DFT results

| Crystal | Symmetry | System | Method | Remark | Hole mass (harmonic mean over directions) [m_e] |
|---|---|---|---|---|---|
| AlGa3O6 | Cm, No. 8 | uniaxially strained by +3% along [001] | PBEsol | doubtful | 3.640 |
| AuNaBr2 | R-3m, No. 166 | using the AgAuBr2 cell parameters | r2SCAN | - | 1.138 |